Computed values

crystal; space group; case; theory; κ_ph [W/mK]; lattice contribution to thermal conductivity in the isotopically pure limit [W/mK]; lattice thermal conductivity κ_L for 100 nm grains [W/mK]; lattice thermal diffusivity [mm²/s]; volumetric heat capacity at constant volume [MJ/(m³ K)]; heat-capacity-weighted mean anharmonic linewidth relative to frequency (%)
Ba2Mn(BO3)2; R-3m; temperature: 300 K; r2SCAN+U; 1.4; 1.5; 1.4; 0.64; 2.26; 6.4